Calculated properties

DFT-r2SCAN predicts that polar orthorhombic (Pca21) Hf₀.₅Zr₀.₅O₂ with La on 6.25% of the cation sites and compensating vacancies on 1.56% of the O sites ((001) film at -1% biaxial strain, one quasi-random Hf15Zr15La2O63 cell, uniform polarization reversal with the polar and spacer layers swapping roles) (remark: the same calculation in r2SCAN+rVV10 missed its lab check; real films switch at far lower fields) has an intrinsic coercive field for forward switching, from the steepest slope of the energy path of 11.7 MV/cm and an intrinsic coercive field for backward switching, from the steepest slope of the energy path of 5.6 MV/cm. B2GP-PLYP-D3(BJ)//ωB97X-D3(BJ) predicts that the gas-phase dissociative electron attachment e⁻ + SnClI3 → SnClI2⁻ + I (remark: not checked against measurements) has a 0 K thermochemical threshold energy of -1.61 eV. DD-RSH-CAM predicts that a boron interstitial in molybdenite (MoS₂) [No. 194] (remark: a lower state may be missing; a charge may not be stable; this method missed its lab check) has a transition level ε(3+/1+) measured from the VBM of 0.06 eV and a transition level ε(3+/1+) measured down from the CBM of 1.41 eV. ωB97M-V/C-PCM//B3LYP-D4 gives Si–N bond cleavage in Si(NHSiH₃)₂(NH₂)-NHSiH₃ (silicon nitride cluster model) via acid hydrolysis with aqueous H₃O⁺ (3 further explicit waters, etchant at 1 mol/L, associative path) (remark: this method missed its lab check; ωB97M-V's Si-N barriers are far below those from measured etch rates) an overall free-energy barrier ΔG‡ (25 °C, largest climb from the reactants or any earlier minimum) of 45.5 kJ mol⁻¹ and a log10 of the per-bond transition state theory rate in s⁻¹ at 25 °C in 1 M etchant of 4.8. PBEsol ΔSCF on r2SCAN+rVV10 geometries predicts that a surface Si atom (bonded to 3 O, and to C of the adsorbate; 1.4 Å below the adsorbate-free surface's top heavy atom) beside reacted AlMe2Cl (split into CH3AlCl (on O) and CH3 (on Si)) on dried amorphous SiO2, with strained, exposed Si and 1.4 free OH per nm² (coverage 0.69 per nm²) (remark: its lab check passed, but had no case like this; one small patch, and a learned potential made the glass; the surface is metastable, as it has a lower form; other products may be lower) has a Si 2p3/2 binding energy (referenced to the vacuum level of the adsorbate-free surface, calibrated to one measured line) of 108.28 eV and a binding energy offset of the silicon 2p3/2 photoemission peak from the substrate's own peak of -0.29 eV. r2SCAN-D4//ωB97X-D3(BJ) predicts that the dissociative attachment process e + CF₃O → F + COF₂⁻ in the gas phase (parent molecule: trifluoromethoxy radical) (remark: not checked against measurements) has a 0 K thermochemical threshold energy of 1.03 eV. r2SCAN-D4//ωB97X-D3(BJ) gives the gas-phase dissociative ionization e⁻ + IrClBr → IrCl + Br⁺ + 2 e⁻ (remark: not checked against measurements; includes a large, rough spin-orbit shift) a 0 K thermochemical threshold energy of 15.50 eV. DFT-r2SCAN gives a hydrogen interstitial in Si (charge -1, C3v symmetry, atom: the defect's H, with 1 Si as neighbours) (remark: may depend on the cell's size and k-points) an Einstein frequency along the stiffest axis (all other atoms fixed) of 1099 cm-1, a second-highest vibrational wavenumber from the single-atom partial Hessian (all other atoms frozen) of 742 cm-1 and an Einstein wavenumber along the softest principal axis (all other atoms fixed) of 742 cm-1. ωB97M-V//ωB97X-D3(BJ) predicts that gaseous WF5Cl (name: chloropentafluorotungsten) has a proportion of W 5d character in the extra electron's orbital in the optimised anion structure of 64 %, a proportion of F 2p character in the extra electron's orbital in the optimised anion structure of 21 %, a proportion of Cl 3p character in the extra electron's orbital in the optimised anion structure of 9 %, an excess-electron orbital weight outside the occupied free-atom shells (relaxed anion) of 6 % and a r.m.s. radius of the attached electron's orbital in the geometry-optimised anion of 1.5 Å. HSE06 on r2SCAN geometries predicts that the P-4m2 phase of Si₃Ge in which tin substitutes for 12.5% of the germanium atoms (1.5×10²¹ dopants per cm³) (ordered alloy, periodic array of neutral dopants, at the undoped r2SCAN lattice, no spin-orbit coupling) (remark: not checked against measurements) has a valence-band shift ΔE_v relative to the undoped crystal, aligned at the host cores of 0.055 eV, a retained spectral weight at the valence band maximum (VBM) of 97 %, a fraction of the valence band edge state on tin of 7.0 %, a doping-induced conduction band edge shift (aligned at the host cores) of -0.020 eV, a CBM spectral weight of 98 % and a projection of the CBM state onto Sn of 6.7 %. DFT-PBEsol gives substitutional magnesium in Pt (remark: this method missed its lab check) a change in defect formation energy at -1.5% volumetric strain under hydrostatic deformation of -13 meV, a change in defect formation energy at +1.5% volumetric strain under hydrostatic deformation of 5 meV, a change in defect formation energy at -2% biaxial strain in the (111) plane of 11 meV, a change in defect formation energy at +2% biaxial strain in the (111) plane of 34 meV, a ΔE^f (σ ∥ [100], ε = -1%) of -1 meV and a ΔE^f (σ ∥ [100], ε = +1%) of 2 meV. DFT-r2SCAN predicts that ZnO:Ti (P6_3mc, N_Ti = 8.8×10²⁰ cm⁻³, substitutional on 2.08% of the Zn sublattice) (periodic array of neutral dopants, at the undoped r2SCAN lattice, no spin-orbit coupling) (remark: not checked against measurements) has a mean energy of the lowest Ti d level in the conduction band (above the valence band edge) of 2.91 eV, a bottom of the lowest Ti d level in the conduction band (above the valence band edge) of 2.81 eV, a top of the lowest Ti d level in the conduction band (above the valence band edge) of 2.92 eV, a filling of the lowest Ti d level in the conduction band of 0.0 % and a share on Ti of the lowest Ti d level in the conduction band of 76 %. DFT-PBEsol gives rutile TiO2 with 1 Mg for Ti and 1 O vacancy in 8 formula units (lowest arrangement found, (101) film clamped to the lattice of RuO2, space group P1, the ideal rutile cell's axes, single domain at 0 K and fixed strain) (remark: the same calculation in r2SCAN+rVV10 missed its lab check; for one orientation of the dopants; the cell is polar, so this may be a frozen ferroelectric's response; undoped rutile TiO2 comes out much too soft) a ΔD/(ε_0 ΔE) normal to the film between E = ±1 MV/cm of 89.8, an induced OOP polarization at 1 MV/cm (dielectrically stiffer sense) of 7.85 μC/cm² and an out-of-plane energy storage density at 1 MV/cm (stiffer polarity) of 3.85 J/cm³. DD-RSH-CAM gives a lithium interstitial in cubic diamond (C) (remark: this charge state isn't settled) a nearest-neighbour Li–C distance, charge state -1 of 1.61 Å. DD-PBE0 gives substitutional Cl at the O site in amorphous InGaZnO₄ (at an O site originally bonded to Ga at 1.92 Å, Zn at 1.94 Å, Zn at 1.99 Å, Zn at 2.06 Å, Fermi level at the conduction band minimum, against ½Cl2 and ½O2) (remark: a learned potential made the glass; not checked against measurements; one site in one model) an energy of formation for charge state +1 of 2.04 eV and an energy of formation for charge state -1 of 3.64 eV. ωB97M-V//ωB97X-D3(BJ) predicts that the gas-phase dissociation SiCpH⁺ → SiH⁺ + Cp (remark: not checked against measurements) has a D(0 K) of 3.44 eV. PBE0-D3(BJ) on r2SCAN+rVV10 geometries gives one He atom in amorphous Al2O3 (at one cell's lowest site, centred 2.52 Å from the nearest atom of the undisturbed glass, closest contact He to Al 2.58 Å) (remark: not checked against measurements; a learned potential made the glass) a ΔE_sol (free gas → dissolved state, negative if exothermic) of 0.08 eV. transition-state theory on CCSD(T)//PBE0-D3(BJ) predicts that the gas-phase reaction Li(OEt) → LiH + MeCHO (remark: not checked against measurements; the saddle lies below the separated products) has a log10 of the high-pressure-limit rate constant in s⁻¹ at 200 °C of -5.6, a log10 of the high-pressure-limit rate constant in s⁻¹ at 300 °C of -1.5 and a log10 of the high-pressure-limit rate constant in s⁻¹ at 400 °C of 1.3. r2SCAN+rVV10//rev-vdW-DF2 gives the reaction Rh(EtCp)(chd)* → Rh(cyclo[C(CHCH3)CHCHCHCH])(chd)* + H* on Rh(111) (chd: 1,3-cyclohexadiene) (remark: the same calculation in rev-vdW-DF2 missed its lab check; the slab's lower magnetic state isn't used) an activation energy from the adsorbed reactant of 0.32 eV and a transition-state level on the energy profile, with the gas-phase reactant as zero of -1.59 eV. CCSD(T)//ωB97X-D3(BJ) predicts that the gas-phase electron-impact dissociative ionization e + TiHF₂ → TiF₂⁺ + H + 2e (remark: not checked against measurements) has a 0 K thermochemical threshold energy of 10.74 eV. rev-vdW-DF2 predicts that the reaction AlH(CH3)Cl* → AlHCl* + CH3* on Al-terminated θ-CuAl2(001) (remark: this method missed its lab check) has an activation energy from the adsorbed reactant of 0.57 eV and a transition-state level on the energy profile, with the gas-phase reactant as zero of -1.18 eV. HSE06 on r2SCAN+rVV10 geometries gives silicon-doped tetragonal-phase Hf₀.₅Zr₀.₅O₂ (P42/nmc), doping level 6.25% of cation sites (clamped to the polar phase's (111) plane at -3% biaxial strain, in its own lowest orientation, one quasi-random Hf15Zr15Si2O64 cell) (remark: the same calculation in r2SCAN+rVV10 missed its lab check; the monoclinic phase is strongly distorted; the tetragonal cell is distorted, and is tetragonal only on average) an E_rel (reference: monoclinic film) of -29.5 meV per formula unit. binary-encounter-Bethe (BEB) theory on Hartree-Fock orbitals with an ωB97M-V threshold predicts that gaseous AlCl2(OEt) (name: dichloro(ethoxo)aluminium) (remark: not checked against measurements) has a 100 eV total electron ionisation (EI) cross-section of 14.8 Å², a 200 eV total electron ionisation (EI) cross-section of 11.7 Å², a 500 eV total electron ionisation (EI) cross-section of 6.85 Å² and a 1000 eV total electron ionisation (EI) cross-section of 4.14 Å². ωB97X-D3(BJ) predicts that gaseous GeF(NH2)⁻ (doublet, anion of: amidofluorogermanium) has a stockholder (Hirshfeld) charge on Ge of -0.28 e, a stockholder (Hirshfeld) charge on F of -0.40 e, a sum of Hirshfeld atomic charges in the amido ligand of -0.32 e, a Hirshfeld spin population on the Ge atom of 0.88, a Hirshfeld spin population on the F atom of 0.05 and a Hirshfeld N_α − N_β for the amido ligand of 0.07.